{"formula": "Ta2Nb3C2N3", "sg": "Amm2", "case": "+1% biaxial strain in the (001) plane", "xc": "r2SCAN", "D(E) averaged from about 0.2 eV below to about 0.2 eV above EF [states/eV per atom]": 0.488, "strain energy [meV atom⁻¹]": 4.685, "average in-plane stress (tensile positive) [GPa]": 6.926}
{"formula": "RhPd2", "sg": "C2/m", "case": "-0.75% uniaxial strain along [100]", "xc": "PBE", "volume [Å³/atom]": 14.8}
{"formula": "As2 K2 Pb1 Zn1", "sg": "P-6m2", "xc": "LDA", "remark": "doubtful", "D(E) averaged from about 0.2 eV below to about 0.2 eV above EF [states/eV per atom]": 0.364}
{"formula": "C1 Si1", "sg": "P63/mmc", "xc": "r2SCAN", "remark": "doubtful", "total energy with respect to the Cm structure [meV atom⁻¹]": 29.08}
{"formula": "Sn2Ge3SiN8", "sg": "C2/m", "case": "-0.8% uniaxial strain along [100]", "xc": "PBEsol", "volume [Å³/atom]": 10.7}
{"formula": "C6 Ta5", "sg": "P63/mcm", "xc": "SevenNet-0 (machine-learned potential)", "B0 [GPa]": 256}
{"formula": "NaCrMoS4", "sg": "P2/m", "xc": "PET-OMat-S (machine-learned potential)", "remark": "without LO-TO splitting", "maximum zone-center phonon frequency (no LO-TO splitting) [cm-1]": 358}
{"formula": "F6 Mn1 Tl1 V1", "sg": "P321", "xc": "PBE+U", "maximum local spin moment [μB]": 4.680}